low-density non-crystalline InGaZnO$_{4}$ (mass density 5.53 g/cm³), Zn atom (with a share of the trapped electrons; neighbours O at 1.97 and 2.07 Å; H at 1.93 Å; nearest metal In at 2.64 Å; 1.93 Å from the defect) at an O vacancy holding one H (charge -1; as H on metal; the missing O was bonded to 1 Ga and 2 Zn; nearest metals Ga at 1.8 Å, Zn at 2.1 Å, Zn at 2.6 Å, In at 2.9 Å and Ga at 3.1 Å) by LAK ΔSCF on r²SCAN geometries (remark: not checked against measurements; a learned potential made the glass; the structure isn't a minimum in HSE06; it may ionize in a larger cell; metals trap two of the electrons, and in HSE06 such forms are almost never as stable as charge +1; includes a lasting rearrangement of the glass; without the cell's charged background, about 0.2 eV higher per unit of positive charge) => Zn 2p XPS binding energy shift vs. the mean over Zn atoms in the defect-free film 0.11 eV